{"formula": "HfBaGe3O9", "sg": "P-6c2", "case": "interstitial H atom (H_i)", "xc": "r2SCAN, against HSE06's band edges", "donor level below the CBM [eV]": 1.47, "acceptor level above the VBM [eV]": 4.08, "distance of the deepest charge transition level from the closer band edge [eV]": 1.47, "defect formation energy of the +1 hydrogen interstitial at the valence band edge with respect to gaseous H2 [eV]": -2.41}